Calculations on MnP-type iron(III) phosphide (#62) (+4.5% shear strain between [100] and [001]) with PET-OMat-S (machine-learned potential) yield a total energy per atom referenced to zero strain of 10.27 meV per atom and a shear stress component of 6.431 GPa. Calculations on Fe₂BiTiO₆ (R3) (+1% biaxial strain in the (0001) plane) with CHGNet 0.3.0 (machine-learned potential) yield a total energy per atom referenced to zero strain of 1.514 meV per atom and an average in-plane normal stress (+ tensile, − compressive) of 2.003 GPa. Calculations on a sheet of HfSn3S8 (+2% biaxial strain in its plane) with MACE-MPA-0+D3(BJ) (machine-learned potential) yield a total energy per atom referenced to zero strain of 9.317 meV per atom and an average in-plane stress (tensile positive) of 1.790 N/m. With GFN1-xTB (tight binding), we obtain for monoclinic Ga<sub>5</sub>P<sub>2</sub>As<sub>3</sub> (#8) (+3% uniaxial strain along [100]) a total energy per atom referenced to zero strain of 6.326 meV per atom and a uniaxial stress (+ tensile, − compressive) of 2.861 GPa. With CHGNet 0.3.0 (machine-learned potential), we obtain for Fe3ZnC (Pm-3m) (+0.8% biaxial strain in the (001) plane) a total energy per atom referenced to zero strain of 1.296 meV per atom and an average in-plane normal stress (+ tensile, − compressive) of 2.876 GPa. With PBEsol, we obtain for MgZn4O5 (C2/m) (-1.5% biaxial strain in the (001) plane, other dimensions held) a total energy per atom referenced to zero strain of 5.807 meV per atom and an average in-plane normal stress (+ tensile, − compressive) of -6.684 GPa. With PBE, we obtain for orthorhombic HfZr<sub>3</sub>O<sub>8</sub> (#25) (+3% biaxial strain in the (001) plane, other dimensions held) a total energy per atom referenced to zero strain of 33.76 meV per atom and an average in-plane normal stress (+ tensile, − compressive) of 14.97 GPa. With PET-OMAD-S+D3(BJ) (machine-learned potential), we obtain for hexagonal magnesium monosulfide (MgS) (#186) (-2.4% biaxial strain in the (0001) plane) a total energy per atom referenced to zero strain of 7.281 meV per atom and an average in-plane normal stress (+ tensile, − compressive) of -2.306 GPa.